RbPrO2 (Cmcm, no. 63) by HSE06 (remark: 4f levels left out) => calculated bandgap energy 4.08 eV
PbAlO3 (R3, no. 146) by r2SCAN => D_calc 8.45 g/cc, ΔE vs. competing phases 154 meV per atom, cohesive energy per atom 5.04 eV per atom
Nb2WB2 (P4/mbm, no. 127) by r2SCAN => magnetic moment per atom 0.00 μ_B/atom
ThMnSi (P4/nmm, no. 129) by r2SCAN => ferromagnetic stabilization energy relative to the lowest competing magnetic order -145 meV per magnetic atom
NaCr2O3 (R-3m, no. 166) by r2SCAN => D_calc 4.61 g/cc, ΔE vs. competing phases 38 meV per atom, cohesive energy per atom 4.93 eV per atom, DOS at EF 0.03 per eV per atom
K2Hg5Cl12 (F-43m, no. 216) by HSE06 => calculated bandgap energy 2.54 eV
BaCa3Cu (Cmcm) by r2SCAN => magnetic moment per atom 0.00 μ_B/atom
CsKMg2Bi2 (P4/nmm) by HSEsol => magnetic moment per atom 0.00 μ_B/atom
AgInSnS4 (Imma, no. 74) by r2SCAN+rVV10 => D_calc 4.99 g/cc, ΔE vs. competing phases -30 meV per atom, cohesive energy per atom 3.66 eV per atom; vs lab value: AgInSnS4 (spinel, Fd-3m): density 4.923 g/cm³ (X-ray density)
Sr2ScOsO6 (P4/mmm, no. 123) by r2SCAN => magnetic moment per atom 0.00 μ_B/atom
Cr3Mn3Ga2C2 (R-3m, no. 166) by PBE => average volume per atom 11.5 Å^3/atom
In4SnTeS4 (R3m, no. 160) by r2SCAN+rVV10 => average volume per atom 28.5 Å^3/atom